W₃Ta₂MoB₂P₂ (space group Pm, monoclinic) by DFT (LDA) (remark: doubtful: it includes the strain energy of another functional's geometry) -> ΔE_mix vs. Amm2 W₃Mo₃B₂P₂ and Amm2 W₃Ta₃B₂P₂ -5.927 meV per atom
In₂Ga₃AlN₆ (space group Cm, monoclinic), germanium at the indium position (Ge_{In}) (site 2 of 2), substitution level 1/6 by DFT-PBEsol -> substitution energy E_sub 0.3 eV